DFT results

According to HSE06, CuLa3(100) in Pnma, #62 (slab thickness = 3.5 Å) has an electron work function of 2.7 eV. At the GGA-PBEsol level, a slab model of the (100) surface of GaRuMg (with a thickness of about 10 Å, orientation given in the ordered crystal's own axes) shows an electronic DOS in a window of about ±0.2 eV centered on the Fermi energy of 0.585 states/eV per atom. At the LDA level, In4B4P2Sb3As3 in Fmm2, #42 shows a theoretical energy band gap of 0.0 eV. At the r2SCAN+D3(BJ) level, selenium on the tellurium site (site 1 of 2) in Bi3Y8SbTe4 in R-3m, #166 (1 in every 8 substituted) shows a substitutional energy of -0.6 eV. At the vdW-DF level, Ru substituting for Ir in Ba2Ir3O9 in I23 (1 in 6) shows an electronic DOS in a window of about ±0.4 eV centered on the Fermi energy of 0.555 states/eV per atom. At the HSE06 level, the (100) surface of MgPd8 in I4/mmm (16.5 Å film) shows a theoretical energy band gap of 0.0 eV. At the rMS-RPBEl level, ScAg3P2O8 in C2/m shows an effective mass of electrons of 0.65 m_0. According to HSE06, a neutral carbon interstitial in Sn2AgPd9 in P4/mmm, #123 (24-atom supercell) has an electronic DOS in a window of about ±0.4 eV centered on the Fermi energy of 0.305 states/eV per atom. At the r²SCAN level, MoAlZrN3 in I4mm, #107 shows an electronic DOS in a window of about ±0.4 eV centered on the Fermi energy of 0.401 states/eV per atom. According to HSE06, Nb2Si2BiSb in P4mm, #99 has a theoretical energy band gap of 0.0 eV. According to r2SCAN+rVV10, AlInZr2 in P4/mmm, #123 has a mean atomic volume of 20 Å3/atom. According to GGA-PBEsol, N substituting for O (site 3 of 5) in alpha-NiMoO4 in C2/m (3.12% N) has a net spin magnetization integrated over the cell of 15 Bohr magnetons and a highest spin magnetic moment among all atomic sites of 1.514 Bohr magnetons. At the HSE06 level, GaSrP(010) in Pnma, #62 (slab thickness = 9.1 Å) (remark: doubtful: it includes the strain energy of another functional's geometry) shows a γ_surf of 0.8 J/m^2. At the GGA-PBEsol level, a neutral Sn vacancy in Zr2InSn in P4/mmm (32-atom cell, from the pure elements) shows a formation energy E_f of 2.6 eV. At the GGA-PBEsol level, Al2Ru3Mo(110) in P4/mmm, #123 (slab thickness = 4.2 Å) shows an electron work function of 4.9 eV. According to HSE06, the (11-20) surface of SrCuP in P-6m2 (18.2 Å film) (remark: doubtful) has a theoretical minimum direct energy gap of 0.252 eV. At the PBEsol+D3 level, germanium on the aluminum site (4-fold site) in theta-Al2O3 (1 in every 24 substituted) shows a net spin magnetization integrated over the cell of 1 Bohr magnetons and a highest spin magnetic moment among all atomic sites of 0.342 Bohr magnetons. At the HSE06 level, a neutral nickel-on-palladium antisite in Ni2PdIrSi2 in P4mm, #99 (24-atom supercell) shows an electronic DOS in a window of about ±0.4 eV centered on the Fermi energy of 0.261 states/eV per atom. At the WC level, Al4CuTi2(11-20) in R3m, #160 (slab thickness = 4.2 Å) (remark: doubtful: the cells may differ in a second way, such as a distortion that only some of them made, so their differences needn't come from the stated change) shows an electron work function of 3.8 eV. According to r²SCAN, a free-standing 2D crystal of Ta5Se2 has an a-axis lattice constant of 3.364 Å and a vertical height h between the lowest and highest atoms of 8.936 Å. According to HSE06, the (10-10) surface of Ca3PdAl3Ge2 in P-62m (6.0 Å film) has an electron work function of 3.4 eV. At the r²SCAN level, CuNiF6(11-20) in R-3, #148 (slab thickness = 4.9 Å) shows a mean distance to the closest neighbouring atom of 1.753 Å, a separation of the film's two opposite outermost atomic planes of 5.522 Å and a shortest nearest-neighbor distance of 1.708 Å. At the HSEsol level, germanium on the silicon site in NiCu4Si2S7 in P1, #1 (1 in every 4 substituted) shows a net spin magnetization integrated over the cell of 4 Bohr magnetons and a highest spin magnetic moment among all atomic sites of 1.420 Bohr magnetons. At the r²SCAN level, I substituting for Se in LiAgGa2Se4 in I-4 (1 in 20) shows an a-axis lattice constant of 5.967 Å, a cell length c of 11.12 Å, a ⟨d⟩ from the doped site to its 4 NNs of 2.843 Å and a volumetric strain based on volume per atom of 2.652 %. According to r²SCAN, a neutral tin vacancy (4-fold site) in Sn2Ti in Fddd, #70 (36-atom supercell, Ti-rich conditions) has a formation energy E_f of 1.6 eV. At the GGA-PBEsol level, GaIn4As4Sb in I-4m2, #119 shows a mean atomic volume of 28 Å3/atom. According to GGA-PBEsol, ZnNiBaAs2(100) in I-4m2, #119 (slab thickness = 8.2 Å) has a mean distance to the closest neighbouring atom of 2.556 Å, a separation of the film's two opposite outermost atomic planes of 7.338 Å and a shortest nearest-neighbor distance of 2.285 Å. At the PET-OMat-S (machine-learned potential) level, AgMoCa2O6 in C2/m, #12 shows a mean atomic volume of 14 Å3/atom. According to r2SCAN+SOC, a neutral rhodium vacancy (next to 12 Rh) in GaRh7 in Fm-3m, #225 (32-atom supercell) has an electronic DOS in a window of about ±0.4 eV centered on the Fermi energy of 1.027 states/eV per atom. According to HSE06, TiNaCs2Br6(110) in Fm-3m, #225 (slab thickness = 15.4 Å) has an ionisation energy of 6.1 eV. At the r2SCAN+SOC level, lanthanum on the calcium site in ZnRuCa in C2/m, #12 (1 in every 12 substituted) shows an electronic DOS in a window of about ±0.4 eV centered on the Fermi energy of 0.609 states/eV per atom. At the r2SCAN+D3(BJ)-ATM level, InBa2O3Br in P4/nmm, #129 shows a theoretical largest gap near EF of 2.574 eV and a theoretical occupied-unoccupied gap of 2.574 eV.